First-principles data

Crystal; Symmetry; Method; Result
C₁₀H₁₆N₄O₅; C2/c, monoclinic; r²SCAN+rVV10 shifted to the HSE06 gap; "index of refraction at 31° to the a-axis for a wavelength of 589 nm 1.54; refractive index n along [010] at λ = 589 nm 1.65; refractive index at 20° from [001] at a wavelength of 589 nm 1.76"
Ba3AgIn3; C2/m; r²SCAN; "distance between the nearest silver and indium atoms 2.91 Å; shortest In–In distance 2.91 Å; distance between the nearest barium and indium atoms 3.58 Å"
PdSiY; Pmmn, orthorhombic; r²SCAN; "plasma energy 3.09 eV; root mean square (RMS) electron velocity on the Fermi surface 4.80 ×10⁵ m/s; λ × ρ0 26.2 ×10⁻¹⁶ Ω m²; smallest intraband plasma frequency 2.54 eV; maximum Drude plasma frequency 3.88 eV; product of resistivity and electron mean free path along the most favourable axis 17.0 ×10⁻¹⁶ Ω m²"
CdMgO₆Ti₂; R3, rhombohedral; r²SCAN; "electron effective mass in the ab plane 3.1 m₀; effective electron mass in the c direction 6.9 m₀"